- Au3BiMg4 in #166, Pt incorporated on the Au sublattice (8-fold site), 8.33% Pt-doped: r²SCAN+SOC density of states within about 0.4 eV of the Fermi level 0.283 states/eV per atom
- CoNiAs in Pnma: r2SCAN density of states within about 0.4 eV of the Fermi level 0.574 states/eV per atom
- SrAg2Al3 in P6/mmm: SOGGA11 density of states within about 0.4 eV of the Fermi level 0.286 states/eV per atom
- CuInS2(010) in #62, thickness t = 9.5 Å: r²SCAN+D3(BJ) electron affinity 4.57 eV [experiment: CuInS2 (chalcopyrite, I-42d): electron affinity = 4.04 eV]
- Nb5Ga4 in P63/mcm, In substituting for Ga (9-fold site), 1 in 16: r2SCAN density of states within about 0.4 eV of the Fermi level 0.456 states/eV per atom
- As3Ga2In3P2 in #44, Sn incorporated on the Ga sublattice (next to 4 As), 1 out of 6: r2SCAN lattice constant a 4.171 Å, lattice constant b 4.169 Å, lattice constant c 29.52 Å, mean distance from the doped site to its 4 nearest neighbours 2.667 Å, change in volume per atom 2.542 %
- ordered Sn0.75Ge0.25O in #1: HSE06 (remark: doubtful: it includes the strain energy of another functional's geometry) energy of mixing from GeO and SnO in the Pca21 structure -6.661 meV/atom
- MgNb2O8Ti in #5, Ta incorporated on the Nb sublattice (8-fold site), 1 out of 4: vdW-DF3-opt2 computed widest gap near the Fermi level 2.719 eV, computed gap between filled and empty levels 2.719 eV